Computed values

compound & system & functional & remark & infrared intensity gained (per cell, as that of one line of the same height) [km/mol] \\
\hline
clean Si(001)-(2×1) surface & gain peak (mostly the antisymmetric deformation of CH3 bonded to Si) in the infrared difference spectrum (after less before, reacting groups only, field normal to the surface, 20 cm-1 line width) of the step SiH3CH3(g) → SiH2CH3* + H* (at the two atoms of one dimer (bare Si and bare Si)), A_cell = 2.4 nm² & r2SCAN+rVV10 & not checked against measurements; the product may have lower forms & 3.0 \\
α-cristobalite SiO₂(101) surface with 4.9 single silanol groups per nm² & gain peak (mostly the bend of OH bonded to Hf and Si) in the infrared difference spectrum (after less before, reacting groups only, field normal to the surface, 20 cm-1 line width) of the step O-HfCl3* + H2Se → O-HfCl2(SeH)* + HCl (earlier: HfCl4 binds at O-H and loses Cl as HCl), A_cell = 1.6 nm² & r2SCAN+rVV10 & not checked against measurements; the product may have lower forms & 78 \\